{"formula": "a-SiO2 slab carrying 1.4 free OH per nm² of surface", "case": "etch step (*O)3SiF + HF(g) + NH3(g) → (*O)2SiF2 + *OH + NH3(g) (HF breaking the Si-O back bond, with NH3 as the proton's relay), cleavage of the 1.65 Å bond of the Si initially coordinated by F at 1.58 Å and O at 1.63, 1.63 and 1.65 Å, cell area 1.45 nm²", "xc": "r2SCAN+rVV10", "remark": "one patch of a glass that a learned potential made; one site of one small amorphous model; the saddle covers only a later part of the step; the surface is metastable, as it has a lower form; charges from the smooth valence density", "Bader charge of the reacting Si atom at the transition state [e]": 3.25, "Bader charge of the reacting O atom at the transition state [e]": -1.52, "Bader charge of the reacting F atom at the transition state [e]": -0.86, "Bader charge of the reacting N atom at the transition state [e]": -1.34}